When a (11-20) slab of PtCu4Ga in P-3m1, #164 (6.2 Å thick) is calculated with MACE-MPA-0 (machine-learned potential), the surface formation energy is 1.10 J/m2.
When a (1 0 0) slab of RbAgInCl6 in C2, #5 (3.5 Å thick) is calculated with DFT-r2SCAN, the surface formation energy is 0.15 J/m2.
When the (100) surface of CuIrS2 in C2/m (17.5 Å film) is calculated with DFT-HSE06, the surface formation energy is 0.81 J/m2.
When a (0 0 1) slab of A15 Mo (3.1 Å thick) is calculated with r2SCAN+SOC, the surface formation energy is 2.98 J/m2. When Mo (phase not stated) is measured, the mean surface energy is 2.63 J/m² (at melting point, in vacuum, zero creep).